DFT results

C15b Laves phase MgCu4Sn; rSCAN; DOS within ~0.2 eV of EF: 0.143 states/eV per atom
HgZn5S6 in C222, No. 21; r²SCAN; ΔEf: -0.86 eV per atom
Ba2AgCuSb2 in P-6m2, No. 187; HSE06; min. optical phonon freq. at Γ (imag. as negative): 58.36 cm⁻¹
MgNi2Al in P4/mmm, No. 123, under uniaxial strain of +0.75% in the [110] direction; AM05; min. optical phonon freq. at Γ (imag. as negative): 172.6 cm⁻¹